formula & space group & system & method & remark & result \\
\hline
4H-SiC & P6$_{3}$mc & carbon vacancy paired with a germanium-on-silicon substitution, hk configuration, Si(h) and C(k) sites, total magnetic moment 1 μ_B for q = -1 and 0 μ_B for q = -2 & r2SCAN & - & configuration-coordinate difference ΔQ between the q = -1 and q = -2 equilibrium geometries 2.63 amu^½ Å; peak atomic displacement for the -1/-2 charge-state pair 0.35 Å \\
m-HfO$_{2}$ & - & oxygen vacancy paired with a magnesium-on-hafnium substitution, O sublattice position coordinated by 3 Hf atoms, mean separation 2.08 Å, total spin magnetization 1 μB (charge state -1), 0 μB (charge state -2), metastable state of the -2 defect & DD-r2SCAN & - & configuration-coordinate difference ΔQ between the q = -1 and q = -2 equilibrium geometries 2.84 amu^½ Å; peak atomic displacement for the -1/-2 charge-state pair 0.15 Å \\
interstitial C near the SiO$_{2}$/4H-SiC interfaces on both polar faces & - & SiO$_{2}$/4H-SiC interface #2 (C-face, (000-1)), 4.5 Å on the amorphous SiO$_{2}$ side, neighbours 1 O + 1 Si for q = +2 and 1 O + 2 Si for q = -2 & HSE06 & one site in one model; includes a wider rearrangement of the stack; its rebonding leaves an atom further out short of a bond; involves a charge that breaks a bond of the interface's own; not converged with the cell's size; this method missed its lab check; includes rebonding & configuration-coordinate difference ΔQ between the 0 and -1 charge states 17.7 amu^½ Å \\
zinc-blende SiGe & F-43m & Ir on Si's site, an ordered alloy, net spin 1 μB at charge 0 and 0 μB at charge -1 & HSE06 & the same atoms are lower as another defect; the spin is unsure & configuration-coordinate difference ΔQ between the q = 0 and q = -1 equilibrium geometries 3.35 amu^½ Å; peak atomic displacement for the 0/-1 charge-state pair 0.15 Å \\
C & Fd-3m & hydrogen interstitial paired with substitutional beryllium, net magnetization 1 μB (q = 0), 0 μB (q = -1) & DD-r2SCAN & - & configuration-coordinate difference ΔQ between the q = 0 and q = -1 equilibrium geometries 0.47 amu^½ Å; peak atomic displacement for the 0/-1 charge-state pair 0.11 Å \\
β-Si$_{3}$N$_{4}$ & - & nitrogen vacancy paired with a carbon-on-silicon substitution, N sublattice position coordinated by 3 Si atoms, mean separation 1.74 Å, total spin magnetization 1 μB (charge state 0), 0 μB (charge state -1), metastable state of the 0 defect & DD-r2SCAN & - & configuration-coordinate difference ΔQ between the q = 0 and q = -1 equilibrium geometries 1.24 amu^½ Å; peak atomic displacement for the 0/-1 charge-state pair 0.25 Å \\
monoclinic ZrO$_{2}$ & - & technetium-on-zirconium substitution, net magnetization 2 μB (q = -1), 1 μB (q = -2) & r2SCAN & the spin is unsure & configuration-coordinate difference ΔQ between the q = -1 and q = -2 equilibrium geometries 1.52 amu^½ Å; peak atomic displacement for the -1/-2 charge-state pair 0.11 Å \\
alpha-quartz SiO2 & P3221 & Al on Si's site next to Zr on Si's site, net spin 1 μB at charge 0 and 0 μB at charge -1 & r2SCAN & the pair isn't bound at some charges & configuration-coordinate difference ΔQ between the q = 0 and q = -1 equilibrium geometries 2.72 amu^½ Å; peak atomic displacement for the 0/-1 charge-state pair 0.32 Å \\
alpha-GaN & - & sulfur-on-nitrogen substitution paired with a manganese-on-gallium substitution, net magnetization 3 μB (q = +2), 4 μB (q = +1) & HSE06 & the pair isn't bound at some charges & configuration-coordinate difference ΔQ between the q = +2 and q = +1 equilibrium geometries 1.62 amu^½ Å; peak atomic displacement for the +2/+1 charge-state pair 0.13 Å \\
alpha-Al$_{2}$O$_{3}$ & - & iron interstitial, net magnetization 3 μB (q = +1), 2 μB (q = 0) & HSE06 & - & configuration-coordinate difference ΔQ between the q = +1 and q = 0 equilibrium geometries 1.13 amu^½ Å; peak atomic displacement for the +1/0 charge-state pair 0.08 Å \\
diamond cubic Si & - & carbon interstitial paired with substitutional platinum, overall spin moment 0 μB when the defect charge is 0, 1 μB when it is -1, metastable arrangement when it is 0 & r2SCAN & the same atoms are lower as another defect & configuration-coordinate difference ΔQ between the q = 0 and q = -1 equilibrium geometries 3.28 amu^½ Å; peak atomic displacement for the 0/-1 charge-state pair 0.19 Å \\
β-Ga$_{2}$O$_{3}$ & C2/m & oxygen vacancy paired with a nitrogen-on-oxygen substitution, 3-fold Ga-coordinated O site (mean distance 1.91 Å) and 4-fold Ga-coordinated O site (mean distance 2.01 Å), total magnetic moment 0 μB for q = +1 and 1 μB for q = 0, metastable configuration for q = +1 & r2SCAN & one charge is never the lowest (negative U) & configuration-coordinate difference ΔQ between the q = +1 and q = 0 equilibrium geometries 9.71 amu^½ Å; peak atomic displacement for the +1/0 charge-state pair 1.10 Å \\
ZrHfO$_{4}$ & Pc & oxygen vacancy paired with a silicon-on-hafnium substitution, at an O site coordinated by 2 Hf and 1 Zr (mean distance 2.11 Å), magnetic moment 1 μB in charge state -1 and 0 μB in charge state -2 & DD-r2SCAN & it has rearranged away from the named sites & configuration-coordinate difference ΔQ between the q = -1 and q = -2 equilibrium geometries 3.41 amu^½ Å; peak atomic displacement for the -1/-2 charge-state pair 0.37 Å \\
ZnGaInO$_{4}$ & P2/m & gallium vacancy paired with a zinc-on-gallium antisite, no cation disorder, net spin moment 0 μB in charge state -2 and 1 μB in charge state -3, charge state -2 being a metastable configuration & r2SCAN & one charge is never the lowest (negative U); may be a broken-symmetry spin state; the pair isn't bound at some charges & configuration-coordinate difference ΔQ between the q = -2 and q = -3 equilibrium geometries 1.29 amu^½ Å; peak atomic displacement for the -2/-3 charge-state pair 0.07 Å \\